{"formula": "MgZrO3 (magnesium zirconium oxide)", "sg": "R-3", "xc": "AFQMC on the volume (with the RPA's size correction)", "AFQMC equilibrium volume [Å³/atom]": 11.61, "relative change in cell volume on going from DFT to auxiliary-field QMC [%]": 0.1, "auxiliary-field QMC bulk modulus B [GPa]": 151.1}